Computed values

| compound | system | functional | remark | work function change upon coating [eV] |
|---|---|---|---|---|
| bare Pt(111) | ordered monolayer of the thiol C6H5F9S (R-SH → RS* + ½ H2, R = 1H,1H,2H,2H-perfluorohexyl), 3 molecules per nm², 1 per cell | BEEF-vdW on rev-vdW-DF2 geometries | this kind of calculation missed its lab check; such changes were mostly too negative | -0.77 |